the Pt-Ni-Cu compound PtNiCu₂ in No. 25 was studied in PBE, where its enthalpy of formation equals -0.06 eV atom⁻¹.